According to GLLB-SC, a sheet of boron nitride (BN) in P-6m2 (1L nanosheet) (remark: doubtful) has a mean electron effective mass of 1.30 m_e.